When the B1 LiF(100)/cubic MgSe(100) interface is calculated with r2SCAN+rVV10 with HSE06 band edges, the valence offset (film less substrate) is -5.64 eV and the conduction offset (film less substrate) is 3.67 eV.
We ran r2SCAN+rVV10 with HSE06 band edges on the trigonal CaMg₂N₂(0001)/4H SiC(0001)A interface and found that its valence offset (film less substrate) is -0.782 eV and its conduction offset (film less substrate) is -0.617 eV.
When the B1 MgO(100)/trigonal SrZn₂As₂(101̄1) interface is calculated with r2SCAN+rVV10 with HSE06 band edges, the valence offset (film less substrate) is -3.22 eV and the conduction offset (film less substrate) is 2.39 eV.
We ran r2SCAN+rVV10 with HSE06 band edges on the trigonal HfSe₂(0001)/orthorhombic Al₂TiO₅(010) interface, coincidence cell 3 and found that its valence offset (film less substrate) is 3.14 eV and its conduction offset (film less substrate) is -0.582 eV.
We ran r2SCAN+rVV10 with HSE06 band edges on Fm-3m Xe(100) on F-43m GaSb(100), fit 2 and found that its valence offset (film less substrate) is -3.97 eV and its conduction offset (film less substrate) is 2.39 eV.
When the cubic InP(100)/orthorhombic In₄Se₃(010) interface is calculated with r2SCAN+rVV10 with HSE06 band edges, the valence offset (film less substrate) is -0.332 eV and the conduction offset (film less substrate) is 0.427 eV.
When the tetragonal SnO₂(100)/hexagonal BeO(112̄0) interface is calculated with r2SCAN+rVV10 with HSE06 band edges, the valence offset (film less substrate) is -0.214 eV and the conduction offset (film less substrate) is -6.96 eV.
We ran r2SCAN+rVV10 with HSE06 band edges on Fm-3m KCl(100) on I4/mmm Cs2HgO2(001) and found that its valence offset (film less substrate) is -1.78 eV and its conduction offset (film less substrate) is 1.40 eV.
We ran r2SCAN+rVV10 with HSE06 band edges on the rhombohedral LaAlO₃(101̄4)/orthorhombic LaGaO₃(001) interface and found that its valence offset (film less substrate) is -0.0234 eV and its conduction offset (film less substrate) is -0.284 eV.
When Fm-3m Li2Te(111) on F-43m CdTe(111)A, fit 3 is calculated with r2SCAN+rVV10 with HSE06 band edges, the valence offset (film less substrate) is -0.618 eV and the conduction offset (film less substrate) is 1.01 eV.
When the cubic MgS(100)/hexagonal MoTe₂(0001) interface is calculated with r2SCAN+rVV10 with HSE06 band edges, the valence offset (film less substrate) is -0.811 eV and the conduction offset (film less substrate) is 1.81 eV.
We ran r2SCAN+rVV10 with HSE06 band edges on the hexagonal BeO(112̄0)/SiC(110) [F4̄3m] interface and found that its valence offset (film less substrate) is -3.21 eV and its conduction offset (film less substrate) is 4.16 eV.